Zr₂GeAs₃ (space group P4̄m2) by DFT (r2SCAN) => heat of formation -0.89 eV/atom
chalcopyrite silver indium disulfide (space group I4̄2d) by hybrid DFT (HSE06) => heat of formation -0.56 eV/atom
Al2Hf5N3 (space group R-3m) by DFT (r2SCAN) => heat of formation -1.31 eV/atom
HfZnN₂ (space group P3m1) by r2SCAN+rVV10 => heat of formation -1.23 eV/atom
CuZn3InS5 (space group P1) by DFT (r2SCAN) => heat of formation -0.83 eV/atom
VCa₃N₃ (space group Cmcm) by DFT (r2SCAN) => heat of formation -1.27 eV/atom
PdNa₂S₂ (space group Cmc2₁) by r2SCAN+rVV10 => heat of formation -1.00 eV/atom
InCo (space group P6/mmm) by DFT (r2SCAN) => heat of formation 0.02 eV/atom